First-principles data

DFT (r2SCAN) predicts that the (10-12) face of CNZr2 (No. 194) has a surface energy σ of 2.1 J m-2.

r²SCAN+rVV10 gives the (101) face of AgCdSbSe4 (No. 82) a surface energy σ of 0.4 J m-2.

r²SCAN+rVV10 gives the (102) face of MgN2Ti (No. 122) a surface energy σ of 2.2 J m-2.

r²SCAN+rVV10 gives the (011) face of BH2NO (No. 11) a surface energy σ of 0.1 J m-2.